We ran DFT (r2SCAN) on CdWSe4 (Pnc2) and found that its formation energy per atom is -0.25 eV/atom.